Calculated properties

r2SCAN+rVV10 run on amorphous hydrogenated silicon-rich nitride (SiN:H) with 13 atomic percent hydrogen (simulation cell Si52N56H16), reaction Si-H + H2O → Si-OH + H2 of one molecule with one Si-H bond, at one 1.49 Å bond picked as typical, with the attacked Si bonded to 1 H, 1 N and 2 Si, and the leaving H to 1 Si (remark: not checked against measurements; the glass is a bond-switching model) finished: pre-reaction complex (PRC) formation energy from the free gas molecule and the empty glass host = -0.73 eV
r2SCAN+rVV10 run on a-SiCN:H with 39 at.% H (modeled as Si36N22C28H54), reaction Si-N + CH3OH → Si-OCH3 + H-N of one molecule with one Si-N bond, at one 1.77 Å bond picked for a low transition state, with the attacked Si bonded to 2 N and 2 C, and the leaving N to 1 H and 2 Si at angles of 116° and 118° to the bond (remark: not checked against measurements; the glass is a bond-switching model) finished: pre-reaction complex (PRC) formation energy from the free gas molecule and the empty glass host = -0.58 eV
r2SCAN on r2SCAN+rVV10 geometries run on hydrogen-free silicon oxycarbide glass with 9 atomic percent carbon (simulated as Si42C10O64), reaction Si-C + HF → Si-F + H-C of one molecule with one Si-C bond, at one 1.97 Å bond picked for a low transition state, with the attacked Si bonded to 2 O and 2 C, and the leaving C to 4 Si at angles of 84°, 104° and 129° to the bond (remark: not checked against measurements; the glass is a bond-switching model) finished: pre-reaction complex (PRC) formation energy from the free gas molecule and the empty glass host = -0.41 eV
rev-vdW-DF2 on r2SCAN+rVV10 geometries run on glassy In2O3, reaction In-O + H2O → In-OH + H-O of one molecule with one In-O bond, at one 2.02 Å bond picked for a low transition state, with the attacked In bonded to 6 O, and the leaving O to 3 In at angles of 98° and 138° to the bond (remark: not checked against measurements; a learned potential made the glass; other bonds change too; the search is unsure in glasses with a metal) finished: pre-reaction complex (PRC) formation energy from the free gas molecule and the empty glass host = -0.06 eV
r2SCAN+rVV10 run on p-OSG (SiCOH) with 2 CH3 per 3 Si (cell composition Si27C18O45H54), reaction Si-O + NH3 → Si-NH2 + H-O of one molecule with one Si-O bond, at one 1.64 Å bond picked for a low transition state, with the attacked Si bonded to 3 O and 1 C, and the leaving O to 2 Si at an angle of 131° to the bond (remark: not checked against measurements; the glass is a bond-switching model) finished: pre-reaction complex (PRC) formation energy from the free gas molecule and the empty glass host = -0.36 eV
PBE0-D3(BJ) on r2SCAN+rVV10 geometries run on SiN:H (amorphous, H content 20 at.%, model Si44N62H26), reaction Si-H + H2S → Si-SH + H2 of one molecule with one Si-H bond, at one 1.47 Å bond picked as typical, with the attacked Si bonded to 1 H and 3 N, and the leaving H to 1 Si (remark: not checked against measurements; the glass is a bond-switching model) finished: pre-reaction complex (PRC) formation energy from the free gas molecule and the empty glass host = 0.12 eV
r2SCAN+rVV10 run on densified non-crystalline SiO2, reaction Si-O + HF → Si-F + H-O of one molecule with one Si-O bond, at one 1.62 Å bond picked as typical, with the attacked Si bonded to 4 O, and the leaving O to 2 Si at an angle of 139° to the bond (remark: not checked against measurements; the glass is a bond-switching model) finished: pre-reaction complex (PRC) formation energy from the free gas molecule and the empty glass host = -0.08 eV
PBE0-D3(BJ) on r2SCAN+rVV10 geometries run on amorphous MgAl2O4, reaction Mg-O + H2O → Mg-OH + H-O of one molecule with one Mg-O bond, at one 2.2 Å bond picked as typical, with the attacked Mg bonded to 5 O, and the leaving O to 2 Al and 2 Mg at angles of 90°, 95° and 106° to the bond (remark: not checked against measurements; a learned potential made the glass; other bonds change too; the search is unsure in glasses with a metal) finished: pre-reaction complex (PRC) formation energy from the free gas molecule and the empty glass host = 0.83 eV
PBE0-D3(BJ) on r2SCAN+rVV10 geometries run on methyl-terminated OSG (SiCOH) with Me/Si = 1.0 (Si22C22O33H66 cell), reaction Si-O + HF → Si-F + H-O of one molecule with one Si-O bond, at one 1.63 Å bond picked for a low product, with the attacked Si bonded to 3 O and 1 C, and the leaving O to 2 Si at an angle of 135° to the bond (remark: not checked against measurements; the glass is a bond-switching model) finished: pre-reaction complex (PRC) formation energy from the free gas molecule and the empty glass host = -0.13 eV
r2SCAN on r2SCAN+rVV10 geometries run on hydrogenated amorphous silicon carbide (SiC:H) with 42% H (modelled as Si40C44H60), reaction Si-H + HCl → Si-Cl + H2 of one molecule with one Si-H bond, at one 1.48 Å bond picked as typical, with the attacked Si bonded to H at 1.48, C at 1.92, C at 1.93 and C at 2.03 Å, and the leaving H to 1 Si (remark: not checked against measurements; the glass is a bond-switching model) finished: pre-reaction complex (PRC) formation energy from the free gas molecule and the empty glass host = 0.55 eV
PBE0-D3(BJ) on r2SCAN+rVV10 geometries run on amorphous SiOCN with 11% H (modelled as Si40O40N18C10H14), reaction Si-N + H2O → Si-OH + H-N of one molecule with one Si-N bond, at one 1.73 Å bond picked as typical, with the attacked Si bonded to 2 O, 1 N and 1 C, and the leaving N to 3 Si at angles of 116° and 118° to the bond (remark: not checked against measurements; the glass is a bond-switching model) finished: pre-reaction complex (PRC) formation energy from the free gas molecule and the empty glass host = -0.58 eV
PBE0-D3(BJ) on r2SCAN+rVV10 geometries run on hydrogenated amorphous silicon, with 10% H (modelled as H12Si108), reaction Si-H + HF → Si-F + H2 of one molecule with one Si-H bond, at one 1.5 Å bond picked as typical, with the attacked Si bonded to H at 1.50, Si at 2.35, Si at 2.36 and Si at 2.36 Å, and the leaving H to 1 Si (remark: not checked against measurements; a learned potential made the glass; some cells of the glass have a lower form) finished: pre-reaction complex (PRC) formation energy from the free gas molecule and the empty glass host = -0.17 eV
r2SCAN on r2SCAN+rVV10 geometries run on glassy ZrO2, reaction Zr-O + H2O → Zr-OH + H-O of one molecule with one Zr-O bond, at one 2.05 Å bond picked as typical, with the attacked Zr bonded to 6 O, and the leaving O to 3 Zr at angles of 99° and 125° to the bond (remark: not checked against measurements; a learned potential made the glass; other bonds change too; the search is unsure in glasses with a metal) finished: pre-reaction complex (PRC) formation energy from the free gas molecule and the empty glass host = 1.17 eV
PBE0-D3(BJ) on r2SCAN+rVV10 geometries run on bridged organosilica glass (SiCOH) with 25% CH2 and 75% O bridges (simulated as Si32C16O48H32), reaction Si-C + H2 → Si-H + H-C of one molecule with one Si-C bond, at one 1.88 Å bond picked for a low transition state, with the attacked Si bonded to 1 O and 3 C, and the leaving C to 2 H and 2 Si at angles of 107°, 108° and 117° to the bond (remark: not checked against measurements; the glass is a bond-switching model) finished: pre-reaction complex (PRC) formation energy from the free gas molecule and the empty glass host = -0.01 eV
PBE0-D3(BJ) on r2SCAN+rVV10 geometries run on glassy Si2N2O, reaction Si-N + NH3 → Si-NH2 + H-N of one molecule with one Si-N bond, at one 1.76 Å bond picked for a low transition state, with the attacked Si bonded to 2 O and 2 N, and the leaving N to 3 Si at angles of 116° and 130° to the bond (remark: not checked against measurements; a learned potential made the glass) finished: pre-reaction complex (PRC) formation energy from the free gas molecule and the empty glass host = -0.31 eV
r2SCAN+rVV10 run on Si28B24N54C8H10 model of amorphous SiBCN with 8 at.% hydrogen, reaction B-N + NH3 → B-NH2 + H-N of one molecule with one B-N bond, at one 1.46 Å bond picked for a low transition state, with the attacked B bonded to 1 N and 2 C, and the leaving N to 1 B and 2 Si at angles of 98° and 130° to the bond (remark: not checked against measurements; the glass is a bond-switching model; this glass's gap and easiest reactions may be those of defects) finished: pre-reaction complex (PRC) formation energy from the free gas molecule and the empty glass host = -1.33 eV